## CaY2In (P4/mmm, #123)
r2SCAN meta-GGA results
volume per atom: 29.7 A^3/atom

## BaZn2Ga3 (P6/mmm)
r2SCAN meta-GGA results
spectral reflectance R(λ) at 450 nm: 70 %
spectral reflectance R(λ) at 550 nm: 65 %
spectral reflectance R(λ) at 633 nm: 65 %
spectral reflectance R(λ) at 650 nm: 67 %